## AlSnN2H in P-6m2, neutral Al-on-Sn antisite, 30-atom cell
hybrid DFT (HSE06) results
remark: doubtful
total magnetic moment per cell: 0.996 μB

## ScGe2SbTe5 in P3m1, #156, Cl dopant on a Te site (ClTe) (next to 6 Ge), 5% Cl-doped
DFT (LDA) results
remark: doubtful
total magnetic moment per cell: 0.001 μB
largest on-site spin moment: 0.000 μB

## Ni4TiSiO8 in F-43m, #216, Ga dopant on a Ni site (GaNi), sublattice concentration 1/8
DFT (PBEsol) results
total magnetic moment per cell: 13 μB
largest on-site spin moment: 1.464 μB

## K2CaC2O6 in C2/m, #12, neutral vacancy on the K sublattice (VK), 33-atom simulation cell
DFT (LDA) results
remark: doubtful: the moment doesn't fit the electron count, so bands are partly filled on this k-mesh
total magnetic moment per cell: 0.778 μB
largest on-site spin moment: 0.076 μB

## CsAuSe in Cmcm, neutral Au vacancy, 24-atom cell
DFT (PBEsol) results
remark: doubtful
total magnetic moment per cell: 0.249 μB
largest on-site spin moment: 0.032 μB

## GeSi5N8 in Pm, #6, C dopant on a N site (CN) (site 5 of 8), 12.5% C-doped
DFT (PBEsol) results
total magnetic moment per cell: 1 μB
largest on-site spin moment: 0.339 μB

## rutile GeO2, neutral vacancy on the Ge sublattice (VGe), 24-atom simulation cell
DFT (PBE) results
remark: doubtful: the moment doesn't fit the electron count, so bands are partly filled on this k-mesh
total magnetic moment per cell: 3.756 μB
largest on-site spin moment: 0.489 μB

## InGaAl2P4 in P3m1, #156, Si dopant on a P site (SiP) (next to 4 Al), 25% Si-doped
r2SCAN+D3(BJ) results
remark: doubtful
total magnetic moment per cell: 0.306 μB
largest on-site spin moment: 0.086 μB